First-principles data

PET-OMat-S (machine-learned potential) run on LiCuGa₂Te₄ in I4̄2m, #121 finished: single-crystal elastic constant C44 = 23.33 GPa, isotropic Poisson ratio (VRH) = 0.288, longitudinal sound velocity vl (polycrystalline) = 3.464 km s⁻¹, S-wave velocity of the polycrystalline material = 1.891 km s⁻¹, elastic Debye temperature θD = 204.0 K
r2SCAN run on Ba₃SrAu₂O in C2/m, #12, +0.5% [010] uniaxial strain finished: mean atomic volume = 32 Å³/atom
HSE06 run on carbon in P4₃2₁2, #96 finished: computed band-gap energy = 6.3 eV [measured: C (diamond, Fd-3m): band gap = 5.3 eV (0 K)]
PET-MAD-S 1.6 (machine-learned potential) run on CsMg₂Zn₂Bi₃ in R3̄m, #166 finished: mean atomic volume = 32 Å³/atom